{"compound": "BaNiP", "space_group": "Pnma", "system": "compare: structure", "method": "PBEsol against the same structure", "relative energy ΔE_PBEsol referenced to the lower-energy structure reported for the trial [meV atom⁻¹]": 60}